| formula | system | theory | remark | result |
|---|---|---|---|---|
| substitutional fluorine impurity (F_O) in low-density (4.75 g cm⁻³) amorphous InGaZnO₄ | O site with bonds of 1.88 Å to Ga, 2.01 Å to Zn, and 2.26 and 2.45 Å to In before substitution | HSE06 | a learned potential made the glass; not checked against measurements; one site in one model | transition level below conduction band (+1/-1) -0.04 eV |
| amorphous Si3N4 with 4.3 NH2 and 4.3 NH per nm² | reaction [C5H7O2]* + Ru(EtCp)(NC4H4) → EtCp* + [C5H7O2]Ru(NC4H4) (Ru(EtCp)(NC4H4) = (ethylcyclopentadienyl)(pyrrolyl)ruthenium) at a full inhibitor layer of acetylacetone (enol) (bound by Hacac + NH2* → C5H7O2* + NH3; 3.4 per nm²), less one molecule per cell,, 1.16 nm² cell, gas at 10 Pa | transition-state theory on rev-vdW-DF2//r²SCAN+rVV10 | not checked against measurements; from a constrained structure, not a true saddle; its edge-sharing tetrahedra may be unusually reactive; one patch of a glass that a learned potential made; the slab has a lower form; with estimated vibrations | log10 of the rate constant of the reaction from the adsorbed state in s⁻¹ (250 °C) -46.9 |